crystal	space group	case	experiment	method	remark	result
BaGeMoO₆	Fddd	-	-	DFT-HSE06	-	net spin moment 0.00 μ_B/atom
titanium niobium carbide (Ti₄NbC₄)	I4/m	-	-	DFT-r2SCAN	-	B0 222 GPa
Nd2TeS2	P-3m1	-	-	DFT-HSE06	4f levels left out	calculated minimum vertical gap between the valence and conduction bands 2.78 eV; calculated fundamental gap including spin–orbit effects 2.27 eV
In2VTe4	P-3m1	-	-	r2SCAN+rVV10	the magnetic order is undecided	net spin moment 0.43 μ_B/atom
CaCuSn₃ intermetallic	Cmmm	(131) surface	-	DFT-r2SCAN	-	γ_surf 0.57 J m⁻²
iron oxide (FeO)	C2/c	-	FeO (Fm-3m): formation enthalpy -63.2 kcal/mol, or -1.37 eV/atom (298 K, nominal composition, nonstoichiometric oxide)	DFT-HSE06	-	formation energy -1.53 eV per atom
barium lanthanum titanium oxide (BaLa₄Ti₄O₁₅)	P3c1	-	-	DD-r2SCANH with spin-orbit coupling	-	minimum direct energy gap less the fundamental gap with the dielectric-dependent hybrid DD-r²SCANH 0.03 eV
Ba3SbBO3	P63/mmc	-	-	r2SCAN+rVV10	-	theoretical density 5.04 g/cc; formation energy ΔEcp relative to the most competing phases -47 meV/atom; cohesion energy 5.61 eV per atom